Simulation summary

The 197Au Mössbauer effect in orthorhombic gold selenide AuSe<sub>3</sub> in Pnma, No. 62 was studied in r2SCAN+rVV10, where its quadrupole splitting (Au) equals 2.97 mm/s, its field gradient Vzz (Au) equals 27.7 ×10²¹ V/m² and its field gradient's asymmetry (Au) equals 0.24.

Within DFT (r2SCAN), the 193Ir Mössbauer spectrum of Sc3IrAg in Cmcm is found to have a quadrupole splitting (Ir) of -0.83 mm/s, a field gradient Vzz (Ir) of -5.39 ×10²¹ V/m² and a field gradient's asymmetry (Ir) of 0.06.

The 197Au Mössbauer spectrum of CaMgAuIn in C2/m was studied in DFT (r2SCAN), where its quadrupole splitting (Au) equals 1.47 mm/s, its field gradient Vzz (Au) equals 13.8 ×10²¹ V/m² and its field gradient's asymmetry (Au) equals 0.15.

Within DFT (r2SCAN), the 193Ir Mössbauer effect in monoclinic calcium lanthanum iridium germanide CaLaIrGe<sub>2</sub> in C2/m, No. 12 is found to have a quadrupole splitting (Ir) of 6.28 mm/s, a field gradient Vzz (Ir) of 40.4 ×10²¹ V/m² and a field gradient's asymmetry (Ir) of 0.21.

The 197Au Mössbauer effect in rhombohedral potassium gold antimonide K<sub>3</sub>Au<sub>3</sub>Sb<sub>2</sub> in R-3m, No. 166 was studied in r2SCAN+rVV10, where its quadrupole splitting (Au) equals -4.19 mm/s, its field gradient Vzz (Au) equals -39.0 ×10²¹ V/m² and its field gradient's asymmetry (Au) equals 0.27.

Within DFT (r2SCAN), the 197Au Mössbauer effect in orthorhombic intermetallic La<sub>4</sub>Rh<sub>3</sub>Au in Pmm2, No. 25 is found to have a quadrupole splitting (Au) of 2.34 mm/s, a field gradient Vzz (Au) of 21.8 ×10²¹ V/m² and a field gradient's asymmetry (Au) of 0.23.

The 193Ir Mössbauer effect in hexagonal lanthanum iridium germanide LaIrGe in P6<sub>3</sub>/mmc, No. 194 was studied in DFT (r2SCAN), where its quadrupole splitting (Ir) equals 4.34 mm/s, its field gradient Vzz (Ir) equals 28.1 ×10²¹ V/m² and its field gradient's asymmetry (Ir) equals 0.00.

Within DFT (r2SCAN), the 197Au Mössbauer effect in orthorhombic hafnium gold boride Hf<sub>2</sub>AuB<sub>2</sub> in Cmmm, No. 65 is found to have a quadrupole splitting (Au) of -0.59 mm/s, a field gradient Vzz (Au) of -5.57 ×10²¹ V/m² and a field gradient's asymmetry (Au) of 0.02.

The 197Au Mössbauer effect in monoclinic potassium gold thorium telluride K<sub>2</sub>Au<sub>2</sub>ThTe<sub>4</sub> in C2/m, No. 12 was studied in r2SCAN+rVV10, where its quadrupole splitting (Au) equals 3.30 mm/s, its field gradient Vzz (Au) equals 30.9 ×10²¹ V/m² and its field gradient's asymmetry (Au) equals 0.17.

The 193Ir Mössbauer effect in monoclinic rubidium plutonium iridium oxide RbPuIrO<sub>6</sub> in C2/m, No. 12 was studied in DFT (r2SCAN), where its quadrupole splitting (Ir) equals -2.01 mm/s, its field gradient Vzz (Ir) equals -12.1 ×10²¹ V/m² and its field gradient's asymmetry (Ir) equals 0.68.

Within DFT (r2SCAN), the 193Ir Mössbauer effect in tetragonal calcium iridium copper germanide Ca<sub>2</sub>IrCu<sub>3</sub>Ge<sub>4</sub> in P-4m2, No. 115 is found to have a quadrupole splitting (Ir) of -1.19 mm/s, a field gradient Vzz (Ir) of -7.70 ×10²¹ V/m² and a field gradient's asymmetry (Ir) of 0.00.

The 197Au Mössbauer effect in orthorhombic intermetallic La<sub>2</sub>Pt<sub>3</sub>Au<sub>4</sub> in Fmmm, No. 69 was studied in DFT (r2SCAN), where its quadrupole splitting (Au) equals -2.63 mm/s, its field gradient Vzz (Au) equals -22.4 ×10²¹ V/m² and its field gradient's asymmetry (Au) equals 0.82.

The 193Ir Mössbauer effect in orthorhombic intermetallic TaNi<sub>2</sub>Ir in Cmcm, No. 63 was studied in DFT (r2SCAN), where its quadrupole splitting (Ir) equals 2.20 mm/s, its field gradient Vzz (Ir) equals 12.8 ×10²¹ V/m² and its field gradient's asymmetry (Ir) equals 0.85.

Within DFT (r2SCAN), the 193Ir Mössbauer effect in hexagonal calcium iridium boride CaIrB in P-6m2, No. 187 is found to have a quadrupole splitting (Ir) of 0.25 mm/s.

The 197Au Mössbauer effect in orthorhombic yttrium gold tin telluride YAuSnTe<sub>3</sub> in Cmcm, No. 63 was studied in r2SCAN+rVV10, where its quadrupole splitting (Au) equals 0.52 mm/s, its field gradient Vzz (Au) equals 4.80 ×10²¹ V/m² and its field gradient's asymmetry (Au) equals 0.43.

The 197Au Mössbauer effect in hexagonal intermetallic ScAuZn in P-6m2, No. 187 was studied in DFT (r2SCAN), where its quadrupole splitting (Au) equals 3.89 mm/s, its field gradient Vzz (Au) equals 36.7 ×10²¹ V/m² and its field gradient's asymmetry (Au) equals 0.00.

The 119Sn Mössbauer spectrum of La4PtSn in P21/m was studied in DFT (r2SCAN), where its quadrupole splitting (Sn) equals 0.80 mm/s, its field gradient Vzz (Sn) equals -9.07 ×10²¹ V/m² and its field gradient's asymmetry (Sn) equals 0.64.

The 193Ir Mössbauer effect in monoclinic intermetallic Ca<sub>4</sub>IrSn in C2/c, No. 15 was studied in DFT (r2SCAN), where its quadrupole splitting (Ir) equals -5.88 mm/s, its field gradient Vzz (Ir) equals -37.4 ×10²¹ V/m² and its field gradient's asymmetry (Ir) equals 0.36.

The 197Au Mössbauer effect in hexagonal cerium gold germanide CeAuGe in P6<sub>3</sub>mc, No. 186 was studied in DFT (r2SCAN), where its quadrupole splitting (Au) equals 4.25 mm/s, its field gradient Vzz (Au) equals 40.1 ×10²¹ V/m² and its field gradient's asymmetry (Au) equals 0.00.

The 193Ir Mössbauer effect in orthorhombic intermetallic CaIr<sub>2</sub>Zn<sub>5</sub> in Immm, No. 71 was studied in DFT (r2SCAN), where its quadrupole splitting (Ir) equals 0.93 mm/s, its field gradient Vzz (Ir) equals 5.87 ×10²¹ V/m² and its field gradient's asymmetry (Ir) equals 0.39.

The 193Ir Mössbauer spectrum of LaIrIn4 in Cmcm was studied in DFT (r2SCAN), where its quadrupole splitting (Ir) equals 1.20 mm/s, its field gradient Vzz (Ir) equals 7.49 ×10²¹ V/m² and its field gradient's asymmetry (Ir) equals 0.51.

The 197Au Mössbauer spectrum of C10H17AuCuN6O in P-1 was studied in r2SCAN+rVV10, where its quadrupole splitting (Au) equals 6.93 mm/s, its field gradient Vzz (Au) equals 65.3 ×10²¹ V/m² and its field gradient's asymmetry (Au) equals 0.02.

The 193Ir Mössbauer spectrum of La2Mg4NiIr in Amm2 was studied in DFT (r2SCAN), where its quadrupole splitting (Ir) equals 4.98 mm/s, its field gradient Vzz (Ir) equals 28.2 ×10²¹ V/m² and its field gradient's asymmetry (Ir) equals 0.97.

Within DFT (r2SCAN), the 193Ir Mössbauer effect in monoclinic intermetallic Ba<sub>8</sub>IrIn<sub>2</sub> in C2/m, No. 12 is found to have a quadrupole splitting (Ir) of -2.95 mm/s, a field gradient Vzz (Ir) of -18.7 ×10²¹ V/m² and a field gradient's asymmetry (Ir) of 0.36.